Calculated properties

| Compound | Space group | Functional | Average volume per atom [Å³/atom] |
|---|---|---|---|
| RuPdF6 | R-3 | SevenNet-0 (machine-learned potential) | 14.2 |
| CsCl-type AlIr | - | LDA | 13.1 |
| GaAg2Ba | R-3m | PET-OMAD-S (machine-learned potential) | 25.5 |
| MnPd5 | Amm2 | r2SCAN | 14.9 |